First-principles data

When an O atom (in C12H21O5Ti; bonded to O and C; one of 2 alike) of the adsorbed product of the step O-Ti(C5Me5)(OMe)2* + O3 → O-Ti(OMe)2(C5Me5O3)* (earlier: Ti(C5Me5)(OMe)3 binds at O-H and loses OMe as MeOH) on α-cristobalite SiO2(101) with 4.9 single silanols per nm² (coverage 0.61 per nm²) is calculated with HSE06 ΔSCF on r2SCAN+rVV10 geometries (remark: not checked against measurements; the product may have lower forms; less sure, as electrons probably drifted into a level that the hole pulls down), the chemical shift ΔE_b of the oxygen 1s binding energy relative to oxygen bonded to oxygen in O3 vapour is -2.78 eV.
We ran PBEsol on Ag_6/m-HfO2(-111) with 2.3 terminal OH/nm² and 2.3 bridging OH/nm² (not reacted with the substrate) (remark: the same calculation in r2SCAN+rVV10 missed its lab check) and found that its total energy difference, heaped or upright configuration minus flat-lying configuration is -0.39 eV.
We ran DD-r2SCAN on substitutional Pd in diamond-cubic Ge (ground-state structure at each charge state q) (remark: the spin is unsure) and found that its ε(0/-1) − E_v is 0.43 eV, its pressure derivative of the (0/-1) level position above the valence-band maximum is 7 meV/GPa and its pressure coefficient of E_C − ε(0/-1) is 41 meV/GPa.
When oxygen interstitial close to the amorphous HfO2/amorphous InGaZnO4 interface (0.0 Å into amorphous HfO2 from interface 1, bonded to 2 O at charge +2 and to 1 Ga + 1 Hf + 1 Zn at charge -2) is calculated with r²SCAN (remark: one site in one model; a metastable level in HSE06; the glass itself may hold the carrier; includes a wider rearrangement of the stack; the defect moves or rebonds away from this site; not converged with the cell's size; its depth differs with its charge; the same calculation in HSE06 missed its lab check), the (-1/-2) charge transition level above the a-InGaZnO4 VBM is 0.71 eV.